adsorbed Ag5 cluster on otherwise adsorbate-free wurtzite ZnO(10-10), unreacted with the surface | DFT (PBEsol) (remark: the same calculation in r2SCAN+rVV10 missed its lab check; the heaped form may be barely stable, or a saddle) | energy of the heaped or upright form less the flat-lying form: 0.49 eV
In_3 on clean α-Al2O3(0001), unreacted with the surface | rev-vdW-DF2 (remark: the same calculation in r2SCAN+rVV10 missed its lab check; the heaped form may be barely stable, or a saddle; the flat form isn't level) | energy of the heaped or upright form less the flat-lying form: 0.82 eV
cluster of 2 Pd atoms on Si(111) with each top Si atom bonded to one CH3, unreacted with the surface | HSE06+D3(BJ)//r²SCAN+rVV10 (remark: the same calculation in r2SCAN+rVV10 missed its lab check; an atom lies within the surface; a lower flat form between the capping groups may have been missed; a much lower form may have been missed; rests on an intact structure that is metastable against reacting with the surface; a lower structure may have been missed; the heaped form may be barely stable, or a saddle) | energy of the heaped or upright form less the flat-lying form: -0.90 eV
Rh_3 on clean α-MoO3(010), unreacted with the surface | DFT (PBEsol) (remark: the same calculation in r2SCAN+rVV10 missed its lab check; may include a change of the surface itself; an atom lies within the surface) | energy of the heaped or upright form less the flat-lying form: 0.08 eV
a 2-atom Ru cluster on Ir(111), unreacted with the surface | r²SCAN+rVV10 (remark: this method missed its lab check) | energy of the heaped or upright form less the flat-lying form: 2.60 eV
Au2 cluster on Cu(111), unreacted with the surface | DFT (PBEsol) (remark: the same calculation in r2SCAN+rVV10 missed its lab check) | energy of the heaped or upright form less the flat-lying form: 1.55 eV
a 6-atom Ir cluster on a free monolayer of MoS2, with one top S in 16 missing, unreacted with the surface | rev-vdW-DF2 (remark: the same calculation in r2SCAN+rVV10 missed its lab check; the flat form isn't level) | energy of the heaped or upright form less the flat-lying form: -1.37 eV
Ta5 cluster on Ru(0001), unreacted with the surface | RPBE (remark: the same calculation in r2SCAN+rVV10 missed its lab check) | energy of the heaped or upright form less the flat-lying form: 1.20 eV
Mo_5 cluster on monolayer MoTe2, unreacted with the surface | r²SCAN+rVV10 (remark: this method missed its lab check; the flat form isn't level) | energy of the heaped or upright form less the flat-lying form: -1.52 eV
adsorbed tungsten cluster of 6 atoms on clean monoclinic HfO2(-111), unreacted with the surface | DFT (PBEsol) (remark: the same calculation in r2SCAN+rVV10 missed its lab check) | energy of the heaped or upright form less the flat-lying form: -1.51 eV
a 5-atom W cluster on TiN(111), with a full layer of NH in the places of the next N, unreacted with the surface | DFT (PBEsol) (remark: the same calculation in r2SCAN+rVV10 missed its lab check; rests on an intact structure that is metastable against reacting with the surface; an idealized termination) | energy of the heaped or upright form less the flat-lying form: -5.08 eV
Ir_4 on the α-cristobalite SiO2(101) surface, surface F concentration 4.9 nm⁻², unreacted with the surface | rev-vdW-DF2 (remark: the same calculation in r2SCAN+rVV10 missed its lab check; rests on an intact structure that is metastable against reacting with the surface; the flat form isn't level) | energy of the heaped or upright form less the flat-lying form: -1.47 eV
Ru5 adsorbed on single-layer 1T-HfS2, unreacted with the surface | r²SCAN+rVV10 (remark: this method missed its lab check; a larger cell may hold a lower, longer shape; rests on an intact structure that is metastable against reacting with the surface) | energy of the heaped or upright form less the flat-lying form: 1.40 eV
supported Au_5 cluster on bare TiC(100), unreacted with the surface | DFT (PBEsol) (remark: the same calculation in r2SCAN+rVV10 missed its lab check) | energy of the heaped or upright form less the flat-lying form: -0.43 eV
a 2-atom Pt cluster on Co(0001), unreacted with the surface | RPBE (remark: the same calculation in r2SCAN+rVV10 missed its lab check) | energy of the heaped or upright form less the flat-lying form: 2.31 eV
supported Pd_6 cluster on bare GaN(10-10), unreacted with the surface | r²SCAN+rVV10 (remark: this method missed its lab check; a larger cell may hold a lower, longer shape) | energy of the heaped or upright form less the flat-lying form: 0.12 eV
Re_3 cluster on graphene, unreacted with the surface | r²SCAN+rVV10 (remark: this method missed its lab check; the flat form isn't level) | energy of the heaped or upright form less the flat-lying form: -0.83 eV
Cu5 cluster on W(110), unreacted with the surface | DFT (PBEsol) (remark: the same calculation in r2SCAN+rVV10 missed its lab check) | energy of the heaped or upright form less the flat-lying form: 0.98 eV
Cu_2 cluster on monolayer WS2, unreacted with the surface | rev-vdW-DF2 (remark: the same calculation in r2SCAN+rVV10 missed its lab check) | energy of the heaped or upright form less the flat-lying form: -0.19 eV
Ru_5 adsorbed on pristine β-Mo2N(001), unreacted with the surface | DFT (PBEsol) (remark: the same calculation in r2SCAN+rVV10 missed its lab check) | energy of the heaped or upright form less the flat-lying form: 0.12 eV
supported Pt_6 cluster on bare ZrN(100), unreacted with the surface | r²SCAN+rVV10 (remark: this method missed its lab check; a larger cell may hold a lower, longer shape; the program warned about an electronic state) | energy of the heaped or upright form less the flat-lying form: 0.90 eV
Bi_5 on one layer of hexagonal BN (h-BN), unreacted with the surface | DFT (PBEsol) (remark: the same calculation in r2SCAN+rVV10 missed its lab check) | energy of the heaped or upright form less the flat-lying form: -1.11 eV
supported Ir_3 cluster on bare RuO2(110), unreacted with the surface | r²SCAN+rVV10 (remark: this method missed its lab check; the slab's magnetism may be an artefact) | energy of the heaped or upright form less the flat-lying form: 0.58 eV
5-atom Au cluster on clean Ge(100), p(2×2) asymmetric-dimer reconstruction, unreacted with the surface | DFT (PBEsol) (remark: the same calculation in r2SCAN+rVV10 missed its lab check; may include a change of the surface itself; rests on an intact structure that is metastable against reacting with the surface) | energy of the heaped or upright form less the flat-lying form: 0.69 eV
supported Pt_2 cluster on bare TaC(100), unreacted with the surface | DFT (PBEsol) (remark: the same calculation in r2SCAN+rVV10 missed its lab check) | energy of the heaped or upright form less the flat-lying form: 1.96 eV
Bi5 cluster on Ta(110), unreacted with the surface | RPBE (remark: the same calculation in r2SCAN+rVV10 missed its lab check; a larger cell may hold a lower, longer shape) | energy of the heaped or upright form less the flat-lying form: 4.52 eV
Pd_6 on clean tetragonal W2N(001) (β-Mo2N structure), unreacted with the surface | r²SCAN+rVV10 (remark: this method missed its lab check; the slab's magnetism may be an artefact; the surface is metastable, as it has a lower form; the flat form isn't level) | energy of the heaped or upright form less the flat-lying form: 1.35 eV
a 5-atom Cu cluster on Rh(111), unreacted with the surface | RPBE (remark: the same calculation in r2SCAN+rVV10 missed its lab check) | energy of the heaped or upright form less the flat-lying form: 0.74 eV
a 4-atom Au cluster on Ag(111), unreacted with the surface | DFT (PBEsol) (remark: the same calculation in r2SCAN+rVV10 missed its lab check; a larger cell may hold a lower, longer shape) | energy of the heaped or upright form less the flat-lying form: 0.45 eV
supported Al_6 cluster on bare GaAs(110), unreacted with the surface | HSE06+D3(BJ)//r²SCAN+rVV10 (remark: the same calculation in r2SCAN+rVV10 missed its lab check; the flat form isn't level) | energy of the heaped or upright form less the flat-lying form: 0.57 eV
Ag_3 cluster on the clean Ta-terminated θ-TaN(0001) surface, unreacted with the surface | DFT (PBEsol) (remark: the same calculation in r2SCAN+rVV10 missed its lab check; the heaped form may be barely stable, or a saddle) | energy of the heaped or upright form less the flat-lying form: 1.64 eV
Ag4 cluster on Mo(110), unreacted with the surface | DFT (PBEsol) (remark: the same calculation in r2SCAN+rVV10 missed its lab check) | energy of the heaped or upright form less the flat-lying form: 1.05 eV